Calculated properties

Formula; Space group; System; Method; Remark; Result
amorphous HfO2 with 6.7×10¹⁴ OH/cm²; -; "reaction O-H* + MoCl5 → O-MoCl4* + HCl at a full inhibitor layer of ethanol (bound by EtOH + OH* → C2H5O* + H2O; 5.9 per nm²), less one molecule per cell,, 1.19 nm² cell"; HSE06-D3(BJ)//r2SCAN+rVV10; "not checked against measurements; from a constrained structure, not a true saddle; its electronic state is in doubt; one patch of a glass that a learned potential made"; activation energy from the adsorbed state 0.19 eV
wurtzite-structure (B4) CoO(0001) with 5.7 bridging OH per nm², standing in for the native oxide of cobalt; -; "reaction O-H* + Ru(tmm)(CO)3 → O-Ru(CO)3(tmm·H)* (Ru(tmm)(CO)3 = tricarbonyl(trimethylenemethane)ruthenium) at a full inhibitor layer of acetylacetone (enol) (bound by Hacac + OH* → C5H7O2* + H2O; 2.8 per nm²), 1.40 nm² cell"; optB88-vdW//r2SCAN+rVV10; "not checked against measurements; other bonds change too; this method nearly closes the oxide's gap"; reaction energy from the separated reactants to the adsorbed products -0.13 eV
AlAs; -; Ru at the Al position (Ru_Al), charge +1, no free-carrier scattering, 1e20 defects/cm³; r2SCAN + T-matrix and Boltzmann transport; this method missed its lab check on dopants that give free carriers; "mode-averaged phonon scattering rate at 0.5 THz due solely to defect-induced mass disorder 0.016 ns⁻¹; mode-averaged phonon scattering rate at 1 THz due solely to defect-induced mass disorder 0.33 ns⁻¹; mode-averaged phonon scattering rate at 1.5 THz due solely to defect-induced mass disorder 2.8 ns⁻¹; mode-averaged phonon scattering rate at 2 THz due solely to defect-induced mass disorder 24 ns⁻¹; mode-averaged phonon scattering rate at 3 THz due solely to defect-induced mass disorder 41 ns⁻¹; mode-averaged phonon scattering rate at 4 THz due solely to defect-induced mass disorder 25 ns⁻¹"
O vacancy near the interface of nitrided SiO2 on Si(001); -; 1.2 Å into the amorphous SiO2 from interface 1, total charge 0, reaction: Si-Si + H2 → Si-H + H-Si; r2SCAN+rVV10 + transition-state theory with a kT/h prefactor; "one path at one site in one model; not checked against measurements"; "lg(kf/s⁻¹), ZPE-corrected, at 125 °C -17.5; lg(kf/s⁻¹), ZPE-corrected, at 400 °C -4.9; log10(k_reverse [s⁻¹]) at 125 °C, incl. ZPE -13.0; log10(k_reverse [s⁻¹]) at 400 °C, incl. ZPE -2.2"
unpassivated silicon (100) in the p(2×2) tilted-dimer structure; -; "C atom (in C9H24HfN3; bonded to 2 H, N and C; one of 3 alike) of the adsorbed product of the step Hf(NEtMe)4 → Hf(NEtMe)3* + NEtMe*, coverage 0.85 per nm²"; r2SCAN+rVV10; the product may have lower forms; "distance from C to its nearest bonded H neighbour 1.09 Å; distance from C to its farthest bonded H neighbor 1.10 Å; bond length d(C-N) 1.49 Å; d_C-C 1.52 Å; vertical offset Δz from the highest non-H atom of the pre-adsorption surface 2.3 Å"
Ta2N; P-31m; interstitial Cl, Cl takes a site of N and pushes that atom out, under 1 bar of Cl2, if no compound forms; PBEsol on rescaled r2SCAN geometries; "not checked against measurements; the lowest interstitial has a host atom off its site, which may take a high barrier to reach"; "common logarithm of the equilibrium Cl-to-host atom ratio in solid solution at 100 °C -72.2; common logarithm of the equilibrium Cl-to-host atom ratio in solid solution at 400 °C -42.4; common logarithm of the equilibrium Cl-to-host atom ratio in solid solution at 800 °C -28.5"
gaseous GeMeEt; -; name: ethyl(methyl)germanium; ωB97M-V//ωB97X-D3(BJ); -; "contribution of germanium 4p atomic orbitals to the molecular orbital that loses an electron on vertical ionization 46 %; contribution of carbon 2p atomic orbitals to the molecular orbital that loses an electron on vertical ionization 22 %; contribution of germanium 4s atomic orbitals to the molecular orbital that loses an electron on vertical ionization 18 %; contribution of hydrogen 1s atomic orbitals to the molecular orbital that loses an electron on vertical ionization 8 %; r_rms (ionized orbital, vertical ionization) 1.8 Å"
reaction Ni(dmap)2* → Ni(CH3N(CH3)CH2C(CH3)O)(dmap)* + H* on Ni-terminated δ-Ni2Si(100) (axes b < a < c); -; dmap: 1-dimethylamino-2-propoxide; RPBE//rev-vdW-DF2; the barrier may be too low, as DFT didn't follow the whole path; "activation barrier relative to the adsorbed reactant 1.28 eV; ETS relative to the gas-phase reactant 0.91 eV"